DFT results

When Mo2S3Se (P3m1) (-3% strain applied along the [1-100] axis) is calculated with GW (G0W0@LDA) (remark: doubtful), the calculated smallest direct gap is 1.837 eV.
When Ca3SO6 (Cmcm) (at 2 GPa) is calculated with DFT (LDA), the lattice constant a is 10.16 Å, the lattice constant b is 10.54 Å, the lattice constant c is 5.511 Å, the density is 2.796 g/cm³, the mean distance to the nearest neighbour is 1.789 Å and the mean distance from the Ca site to its first shell of neighbours is 2.203 Å.